ordered In₀.₇₅Al₀.₂₅As in P4̄3m, #215, Mo at the In position, alloy with an ordered atomic arrangement; r2SCAN+rVV10; dNN(Mo–As) at q = +1: 2.49 Å; displacement of Mo from the lattice site in charge state +1: 0.01 Å